DFT results

* C1b PtMnSb(110) slab, 8.8 Å film: GGA-PBE average DOS within approximately ±0.2 eV of the Fermi level 0.390 states/eV per atom, spin polarisation in the vicinity of the Fermi level 39.25 %, largest local magnetic moment (spin contribution) 3.901 Bohr magnetons
* IrO2 [P42/mnm], (100) surface, 4.5 Å film: GGA-PBE surface energy σ 1.8 J m-2
* tetragonal SiGe$_{7}$ [P-42m], neutral Ge-site vacancy (site 1 of 3), under -1.5% of biaxial strain in the (001) plane, 32-atom cell, Ge-rich: GGA-PBE ΔE$_{f}$ 2.4 eV
* orthorhombic SnSiO$_{4}$ [C222$_{1}$]: SevenNet-l3i5 (machine-learned potential) frequency of the lowest Γ-point optical mode (negative values denote imaginary frequencies) 50.34 cm^-1
* monoclinic Sn$_{2}$GeSi(110) slab [C2/m], 6.1 Å film, hydrogen-capped: r²SCAN EA 3.4 eV
* rhombohedral Ru$_{2}$N(11-20) slab [R-3m], 5.5 Å film: PET-MAD-S 1.6 (machine-learned potential) surface energy σ 1.3 J m-2
* fcc silver(111) slab, 14.4 Å film: AM05 vacuum work function 4.4 eV [experiment: work function 4.56 eV (fcc, single crystal, (111) face)]
* rhombohedral ReLi$_{2}$Cl$_{6}$ [R-3], free-standing 2D crystal, 1 layer: DFT-LDA IP 6.4 eV
* hexagonal NbTaN$_{2}$(11-20) slab [P-6m2], 7.4 Å film: PET-OMAD-S (machine-learned potential) surface energy σ 2.6 J m-2
* rhombohedral Al$_{2}$PSb [R3m], Sn replacing Sb, 1 in 7: GGA-PBEsol cell parameter a 4.078 angstrom, c 20.46 angstrom, average distance from the impurity site to the 4 nearest atoms 2.588 angstrom, relative change in volume per atom -0.287 %
* double perovskite BYNO(110) slab, 12.0 Å film: r2SCAN+rVV10 surface energy σ 1.6 J m-2
* trigonal Zn$_{5}$CdS$_{6}$ [P3m1], As replacing S (site 2 of 6), 1 in 18: GGA-PBEsol substitution energy E$_{sub}$ 2.4 eV